DFT results

formula; case; method; remark; isotropic ²⁷Al hyperfine coupling a [MHz]; axial ²⁷Al hyperfine coupling b (A∥ = a + 2b) [MHz]
α-aluminium oxide; Va_{Al}-C_{Al} complex, charge 0, spin 1, about C1 symmetry, nucleus: Al with 6 O at 1.81 to 2.05 Å, 4.23 Å from the atom with the most spin; HSE06; "the ground state is unsure; the isotropic part lacks core polarization"; -10.7; 0.46
2H-aluminum nitride; Cl_{N}, charge -1, spin 1/2, about Cs symmetry, nucleus: Al with 3 N at 1.88 to 1.97 Å and 1 Cl at 2.36 Å, 2.94 Å from the atom with the most spin, mean of 2 alike; HSE06; the isotropic part lacks core polarization; 218; 16.9